compound; symmetry; theory; calculated smallest direct gap from G0W0 with spin-orbit coupling [eV]; calculated G₀W₀+SOC gap difference E_g(direct) − E_g(fundamental) [eV]
LiSr4B3N6; Im-3m; G₀W₀@r2SCAN (with r2SCAN's spin-orbit coupling added); 4.86; 0.92
Ge₂P₂S₆; R3̄; G₀W₀@r2SCAN (with r2SCAN's spin-orbit coupling added); 2.70; 0.46
cubic perovskite rubidium germanium iodide; -; G₀W₀@r2SCAN (with r2SCAN's spin-orbit coupling added); 0.65; 0.00
TlIn₃Se₄ (thallium indium selenide); I422; G₀W₀@r2SCAN (with r2SCAN's spin-orbit coupling added); 1.07; 0.00